compound & space group & method & result \\
\hline
potassium plutonium selenide KPuSe$_{2}$ & R$\bar{3}$m & r2SCAN+rVV10 & effective density of valence states at 300 K 7.9e+18 per cm³; distance to the next valence band of its spin 0.57 eV; distance to the valence top of the other spin 1.66 eV \\
MnFe$_{3}$Cr$_{2}$(PO$_{4}$)$_{6}$ & P1 & r2SCAN+U & bulk over shear modulus 3.68; longitudinal sound speed 7.76 km/s; transverse sound speed 3.47 km/s; mean sound speed 3.91 km/s; Debye temperature 513 K; minimum lattice thermal conductivity 1.6 W/(m K) \\
intermetallic Ba$_{4}$Mg$_{3}$In$_{2}$ & C2/m & r²SCAN & log moment slope with log volume 0.82; hydrostatic bulk modulus 16.3 GPa \\
zirconium copper arsenide Zr$_{2}$CuAs$_{3}$ & P$\bar{4}$m2 & r²SCAN & quadrupole coupling size (Cu) 29.4 MHz; highest NQR line (Cu) 14.7 MHz \\
Sr$_{3}$ZrSi$_{2}$O$_{9}$ & P2$_{1}$/c & r²SCAN & gap slope with pressure 35.6 meV/GPa; calculated gap slope with log volume -3.69 eV; calculated least direct gap slope with log volume -4.06 eV; hydrostatic bulk modulus 104 GPa \\
calcium copper silicide CaCu$_{5}$Si$_{2}$ & Immm & r²SCAN & states at the Fermi level per eV per atom of its element (Ca 3d) 0.39; states at the Fermi level per eV per atom of its element (Cu 3d) 0.13; states at the Fermi level per eV per atom of its element (Si 3p) 0.54 \\
Cs2KCu3P2 & R-3m & r2SCAN+rVV10 & energy of formation -0.34 eV/atom \\
intermetallic ZnGa$_{5}$Al & P4/mmm & r²SCAN & colour CIELAB (L*) 96; colour CIELAB (a*) 0.00; colour CIELAB (b*) 0.00; colour CIELAB (C*) 0.00 \\